According to r2SCAN+rVV10, a substrate-free Hf0.5Zr0.5O2 film 6 cation layers thick, cut parallel to the (010) plane of the antipolar Pbca crystal (indexed with a = 10.0 Å, b = 5.2 Å, c = 5.1 Å, alternating Hf/Zr planes, +3% in-plane biaxial strain, unpassivated) (remark: not checked against measurements; it may have no barrier to the lower form; only metastable) has a σ_surf along the 5.21 Å cell vector (tension-positive convention) of -4.32 N/m, a surface stress ⊥ 5.21 Å cell edge (+ tensile, − compressive) of -3.84 N/m and an absolute in-plane shear surface stress parallel to the 5.21 Å cell edge of 0.73 N/m.